{"formula": "chlorinated monoclinic HfO2(-111), with 9.2 Cl per nm²", "case": "reaction HfI2* + 2 Cl* → Hf vacancy + HfCl2I2(g) at a top Hf atom (originally bonded to 4 O and 3 Cl), 1.31 nm² cell", "xc": "r2SCAN+rVV10", "remark": "not checked against measurements; includes the strain of a crowded layer; may include a rearrangement of the surface", "etch product desorption energy [eV]": 1.48}
{"formula": "β-phase ZrF4(100)", "case": "reaction Zr(hfac)* + 3 F* → Zr vacancy + ZrF3(hfac)(g) at a top Zr atom (originally bonded to 6 F), cell area 1.54 nm²", "xc": "r2SCAN+rVV10", "remark": "not checked against measurements", "etch product desorption energy [eV]": 4.07}
{"formula": "fluorinated rutile SnO2(110), with 9.3 F per nm²", "case": "reaction Sn(hfac)* + 3 F* → Sn vacancy + SnF3(hfac)(g) at a top Sn atom (originally bonded to 5 O and 1 F), 1.29 nm² cell", "xc": "r2SCAN+rVV10", "remark": "not checked against measurements; sensitive to the slab's thickness", "etch product desorption energy [eV]": 5.46}
{"formula": "α-AlF3(11-20)", "case": "reaction Al(PMe3)* + 3 F* → Al vacancy + AlF3(PMe3)(g) at a top Al atom (originally bonded to 5 F), cell area 1.39 nm²", "xc": "HSE06-D3(BJ)//r2SCAN+rVV10", "remark": "not checked against measurements", "etch product desorption energy [eV]": 4.03}
{"formula": "fluorinated α-phase Al2O3(0001) with 10.2 F per square nanometre", "case": "reaction AlBr* + 2 F* → Al vacancy + AlF2Br(g) at a top Al atom (originally bonded to 3 F and 3 O), with surface reconstruction, 1.37 nm² surface cell", "xc": "HSE06-D3(BJ)//r2SCAN+rVV10", "remark": "not checked against measurements; the starting site has a lower form; the surface has many rebuilt forms, and lower ones may exist", "etch product desorption energy [eV]": 4.62}
{"formula": "F-terminated wurtzite ZnO(10-10) with 11.9 F/nm²", "case": "reaction Zn(en)* + 2 F* → Zn vacancy + ZnF2(en)(g) (en = ethylenediamine) at a top Zn atom (originally bonded to 4 F and 1 O), cell area 1.34 nm²", "xc": "ωB97M-V//r2SCAN+rVV10", "remark": "not checked against measurements; the surface is metastable, as it has a lower form", "etch product desorption energy [eV]": 3.14}
{"formula": "clean bixbyite In2O3(111)", "case": "reaction InCl3(PEt3)* + 3 H* (on O) → In vacancy holding 3 H + InCl3(PEt3)(g) at a top In atom (originally bonded to 5 O), cell area 1.78 nm²", "xc": "RPBE//r2SCAN+rVV10", "remark": "not checked against measurements; a state may be metastable; the last uptake includes an O atom's return to its site", "etch product desorption energy [eV]": 0.51}
{"formula": "fivefold site on the (01-12) surface of GaF3", "case": "reaction GaI* + 2 F* → Ga vacancy + GaF2I(g) at a top Ga atom (originally bonded to 5 F), cell area 2.01 nm²", "xc": "rev-vdW-DF2//r2SCAN+rVV10", "remark": "not checked against measurements; a state may be metastable", "etch product desorption energy [eV]": 3.50}